{"compound": "formation of [Y(SO4)(H2O)7]⁺ and H2O from [Y(H2O)8]³⁺ and SO4²⁻ in aqueous solution", "system": "ligand, in any protonation state: sulfate", "method": "LC-ωPBE-D3(BJ)/SMD//B3LYP-D4 with no outer waters", "remark": "the same calculation in ωB97M-V/SMD missed its lab check; the method's mean absolute error on like measurements is 8.8 log units", "log10 of the stability constant at 25 °C": 11.6}
{"compound": "substrate-free brookite-type TiO2 film ((010) orientation, 5 cation layers)", "system": "hkl relative to a 9.2 Å × 5.4 Å × 5.1 Å cell, unpassivated", "method": "one-shot HSE06 on r2SCAN+rVV10 orbitals and geometries", "remark": "not checked against measurements; one-shot gaps come out too wide in this compound; the k-mesh can miss a band edge", "mean electron affinity of the two faces [eV]": 3.59, "calculated bandgap energy (counting any surface states) [eV]": 4.73}
{"compound": "substitutional Ir on the W site in freestanding 2H-WS2 monolayer", "method": "dielectric-dependent range-separated hybrid r2SCAN", "remark": "a charge is only barely stable; such values missed their lab check", "(+2/+1) level relative to the valence band maximum [eV]": 0.07, "(+2/+1) level's depth below the conduction band minimum [eV]": 2.86, "(+2/+1) charge transition level relative to the vacuum level [eV]": -6.36}
{"compound": "C substituting for Si close to the interface of SiO2 with the polar 4H-SiC surfaces", "system": "within the 4H-SiC layer, 1.4 Å from its C-polar (000-1) face adjoining SiO2 at interface 2, site bonded to 4 C", "method": "HSE06", "remark": "one site in one model; includes a wider rearrangement of the stack; this method missed its lab check", "+2/0 CTL referenced to the 4H-SiC VBM [eV]": 0.53, "E_CBM − ε(+2/0) in 4H-SiC [eV]": 2.60, "thermodynamic transition level ε(+2/0) relative to the valence band maximum of amorphous SiO2 [eV]": 2.90, "E_CBM(a-SiO2) − ε(+2/0) [eV]": 4.57}
{"compound": "β-trisilicon tetranitride", "system": "Fe_i, charge +2, spin 2, about Ci symmetry, nucleus: Si with 4 N at 1.72 to 1.78 Å, 3.47 Å from the atom with the most spin, mean of 2 alike, the 2nd highest in isotropic coupling's size of 3 such", "method": "r2SCAN on HSE06 geometries", "remark": "the isotropic part lacks core polarization", "A_iso(²⁹Si) [MHz]": -0.34, "b(²⁹Si) (A∥ = a + 2b) [MHz]": -0.35}
{"compound": "amorphous In-Ga oxide (In:Ga = 1:5)", "system": "O atom (bonded to 2 In and 2 Ga; 3.51 Å from the defect) at an O vacancy holding one H (charge +1; as H on metal; the missing O was bonded to 3 Ga; nearest metals Ga at 1.9 Å, Ga at 2.1 Å, Ga at 2.3 Å, In at 3.0 Å and Ga at 3.4 Å)", "method": "r2SCAN", "remark": "not checked against measurements; a learned potential made the glass; without the cell's charged background, about 0.2 eV higher per unit of positive charge; with the core hole its sign may differ", "initial-state O 1s core-level binding energy shift relative to the O average in the defect-free film [eV]": 0.10, "ΔEB(O 1s, initial state) with respect to the same site in the defect-free cell [eV]": 0.01}
{"compound": "short-circuited WN(0001)/Pca2_1-HfO2(111)/WN(0001) heterostructure with each electrode terminated by its W plane", "system": "film: 6 cation layers, single domain, electrodes: NiAs-type WN strained to film, interfaces: abrupt, polarization reference: cubic fluorite", "method": "spin-polarized r2SCAN+rVV10 on geometries relaxed without spin", "remark": "the same calculation in HSE06 missed its lab check; the electrode is strained by up to 5.0%", "conduction-band offset from the electrode Fermi level (P away from the interface) [eV]": 1.61, "EC − EF at the interface that the polarisation points towards [eV]": 2.33, "p-type SBH (polarization away from the interface) [eV]": 3.34, "hole barrier Φh at the interface with positive bound polarization charge [eV]": 2.61}
{"compound": "decomposition of surface-bound C2H2 to surface-bound CHC and hydrogen adatom on Co(0001)", "method": "harmonic transition-state theory on optB88-vdW//rev-vdW-DF2", "remark": "the same calculation in rev-vdW-DF2 missed its lab check on barriers", "log10(k1/s⁻¹), forward step, T = 200 °C": 4.3, "log10(k1/s⁻¹), forward step, T = 300 °C": 5.9, "log10(k1/s⁻¹), forward step, T = 400 °C": 7.1, "log10 of the reverse reaction rate per site in s⁻¹ at unit coverages and 300 °C": 7.5, "log10 of the reactive sticking coefficient at 300 °C": 0.0}
{"compound": "SiHCH3 adsorbed on Ni-terminated δ-Ni2Si(100) (axes b < a < c)", "method": "RPBE//rev-vdW-DF2", "remark": "the same calculation in rev-vdW-DF2 missed its lab check", "formation energy relative to CH4(g), SiH4(g) and H2(g) [eV]": -0.42}
{"compound": "elementary step CHCHCCHCHO* + O* → CHCHCCHCO* + OH* on Cu(111)", "method": "optB88-vdW//rev-vdW-DF2", "remark": "not checked against measurements", "reaction energy with each species adsorbed separately [eV]": -0.03}
{"compound": "bare W(110)", "system": "surface W atom (bonded to 10 W, and to Cl of the adsorbate; level with the adsorbate-free surface's top heavy atom; one of 8 alike) beside the adsorbed product of the step MoCl4* → MoCl3* + Cl* (earlier: MoCl5 dissociates at its bond to Cl), coverage 0.88 per nm²", "method": "r2SCAN on r2SCAN+rVV10 geometries", "remark": "the product may have lower forms", "ground-state Bader charge of W [e]": 0.10, "Bader charge on core-ionised W, counting the hole's positive charge [e]": -0.45, "spread of the W 4f7/2 initial-state shifts across like atoms (highest minus lowest) [eV]": 0.23}
{"compound": "a-InZnO (In:Zn = 1:2)", "system": "O atom (neighbours Zn at 1.91 Å (which has 3 O), Zn at 1.95 Å (4 O), Zn at 2.00 Å (4 O), Zn at 2.07 Å (5 O); 2.73 Å from the defect) at an O vacancy (charge 0; the missing O was bonded to 1 In and 3 Zn; nearest metals In at 1.9 Å, Zn at 2.0 Å, Zn at 2.5 Å, Zn at 2.6 Å and Zn at 3.3 Å)", "method": "r2SCAN", "remark": "not checked against measurements; a learned potential made the glass; the structure isn't a minimum in HSE06; includes a lasting rearrangement of the glass; with the core hole its sign may differ", "initial-state O 1s core-level binding energy shift relative to the O average in the defect-free film [eV]": 0.61, "ΔEB(O 1s, initial state) with respect to the same site in the defect-free cell [eV]": 0.64}
{"compound": "aluminium nitride (AlN)", "system": "Zn_Al, spin state with total moment 2 μB for defect charge +1 and 1 μB for defect charge 0", "method": "HISS", "mass-weighted lattice relaxation ΔQ between the +1 and 0 charge states [amu^½ Å]": 1.74, "maximum atomic displacement between charge states +1 and 0 [angstrom]": 0.18}
{"compound": "monoclinic (P21/c) ZrO2 with La on 6.25% of the cation sites, Gd on 6.25% of the cation sites and compensating vacancies on 3.12% of the O sites", "system": "stress-free, one quasi-random Zr28La2Gd2O62 cell", "method": "PBEsol", "mean strain-clamped static permittivity, electronic plus ionic": 21.4, "smallest principal component of the clamped static dielectric tensor": 18.3, "middle principal static relative permittivity at fixed strain": 21.9, "largest principal low-frequency dielectric constant, clamped (fixed strain)": 23.8}
{"compound": "bare ruthenium(0001)", "system": "reaction Hf(NMe2)4 → Hf(NMe2)3* + NMe2* (Hf(NMe2)4 = tetrakis(dimethylamido)hafnium) at a full inhibitor layer of butanethiol (bound by BuSH → C4H9S* + ½ H2; 5.7 per nm²), less one molecule per cell,, A = 1.57 nm², P = 10 Pa", "method": "transition-state theory on rev-vdW-DF2//r2SCAN+rVV10", "remark": "not checked against measurements; from a constrained structure, not a true saddle; the final products' energy is unknown; with estimated vibrations", "log10 of the net rate per site in s⁻¹ at 150 °C, for this reaction in the absence of competing ones": -63.9, "log10 of the net rate per site in s⁻¹ at 250 °C, for this reaction in the absence of competing ones": -52.9, "log10 of the net rate per site in s⁻¹ at 350 °C, for this reaction in the absence of competing ones": -45.5}
{"compound": "non-crystalline InGaZnO4 formed by cooling at 270 kelvin per picosecond", "system": "In atom (neighbours O at 2.06, 2.12, 2.15 and 2.16 Å; nearest metal Zn at 2.82 Å; 2.1 Å from the defect) at an O vacancy holding one H (charge 0; as H on metal; the missing O was bonded to 1 In, 1 Ga and 1 Zn; nearest metals Zn at 1.7 Å, In at 2.1 Å, Ga at 2.5 Å, Zn at 3.2 Å and Zn at 3.5 Å)", "method": "HSE06 on r2SCAN geometries", "remark": "a learned potential made the glass; this form is never the stable one in HSE06", "integrated s spin density within the atom's PAW sphere [electrons]": 0.044, "np↑ − np↓ within the atomic PAW sphere [electrons]": 0.046, "spin-up minus spin-down d occupation in the atom's PAW sphere [electrons]": 0.024}
{"compound": "rhenium–lead neutral-atom pair in isolation", "system": "ΔE = E_pair − ΣE_atom, lowest electronic state identified", "method": "scalar-relativistic PBE0", "remark": "not checked against measurements; lacks spin-orbit coupling, which matters here", "interaction energy at a separation of 1.2 Å [eV]": 148.8, "interaction energy at a separation of 1.3 Å [eV]": 98.24, "interaction energy at a separation of 1.4 Å [eV]": 65.32, "interaction energy at a separation of 1.5 Å [eV]": 43.24, "interaction energy at a separation of 1.6 Å [eV]": 28.54, "interaction energy at a separation of 1.8 Å [eV]": 11.06}
{"compound": "reaction Al(CH3CH(CH2)CH3)2(CH2CHCH2)* → Al(CH3CH(CH2)CH3)(CH2CHCH2)* + CH3CH(CH2)CH3* on Al/Ni-terminated NiAl(110)", "method": "harmonic transition-state theory on r2SCAN+rVV10//rev-vdW-DF2", "remark": "the same calculation in rev-vdW-DF2 missed its lab check on barriers; the barrier may be far too high, as the path may not begin at the reactant's lowest pose", "log10(k1/s⁻¹), forward step, T = 200 °C": 8.4, "log10(k1/s⁻¹), forward step, T = 300 °C": 9.1, "log10(k1/s⁻¹), forward step, T = 400 °C": 9.6, "log10 of the reverse reaction rate per site in s⁻¹ at unit coverages and 300 °C": 8.4, "log10 of the reactive sticking coefficient at 300 °C": 0.0}
{"compound": "gas-phase reaction AlH2(NEtMe) → AlH + HNEtMe", "method": "transition-state theory on ωB97M-V//PBE0-D3(BJ)", "remark": "not checked against measurements; the program warned about an electronic state", "log10 of the high-pressure-limit rate constant in s⁻¹ at 200 °C": -18.7, "log10 of the high-pressure-limit rate constant in s⁻¹ at 300 °C": -13.1, "log10 of the high-pressure-limit rate constant in s⁻¹ at 400 °C": -9.2}
{"compound": "the 180° domain wall on (31-40) in wurtzite SiC", "system": "an IDB* with a kink every 3½ cells, whose step moves those kinks, at -2% biaxial strain across the polar axis", "method": "r2SCAN+rVV10", "remark": "this method missed its lab check", "expansion across the domain wall [pm]": 3}
{"compound": "the third intermediate in the aqueous cleavage of the Si-Si bond of SiF3-Si(SiH3)3 (a cluster model of silicon) by OH⁻", "system": "3 further explicit waters, etchant at 1 mol/L, associative path; at this point: with the bond broken and a new group on the center", "method": "B3LYP-D4/C-PCM", "interatomic distance r(Si-Si) for the bond to the departing group [angstrom]": 4.696, "Si-O bond length (entering group) [angstrom]": 1.557, "angle between the newly formed bond and the leaving-group bond [degrees]": 64}
{"compound": "methylated amorphous SiO2 with 2.8 Si-CH3/nm² and 1.4 OH/nm² (model of SiOCH)", "system": "reaction OH* + iPrOH → OiPr* + H2O (iPrOH = isopropanol), A = 1.45 nm², P = 10 Pa", "method": "transition-state theory on HSE06-D3(BJ)//r2SCAN+rVV10", "remark": "r2SCAN+rVV10 missed its lab check on sticking probabilities; one patch of a glass that a learned potential made; the slab may have a lower form", "Arrhenius activation energy for reaction from the adsorbed state (250 °C) [eV]": 1.35, "log10 of the rate constant from the adsorbed state in s⁻¹ at 250 °C": -1.5, "log10 of the reverse rate constant in s⁻¹ at 250 °C": 0.2, "decadic logarithm of the reaction probability per incident molecule at 250 °C": -11.4}
{"compound": "3R-moly disulfide", "space_group": "R3m, #160", "system": "B_S, Wyckoff 3a site with 3 Mo neighbours, mean distance 2.40 Å, under the most favourable growth conditions, Δμ_B = -0.2 eV and Δμ_S = -1 eV relative to the elemental phases", "method": "r2SCAN+rVV10 with HSE06 band edges", "remark": "not checked against measurements", "charge-state -1 formation energy (EF at the VB maximum) [eV]": 3.41, "energy of defect formation with the Fermi level at the gap centre [eV]": 2.69}
{"compound": "SiH2CH3* → SiHCH3* + H* on the Si-terminated TaSi2(10-12) surface", "method": "harmonic transition-state theory on rev-vdW-DF2", "remark": "this method missed its lab check on barriers; further bonds break past the saddle", "log10(k1/s⁻¹), forward step, T = 200 °C": 13.0, "log10(k1/s⁻¹), forward step, T = 300 °C": 13.0, "log10(k1/s⁻¹), forward step, T = 400 °C": 13.1}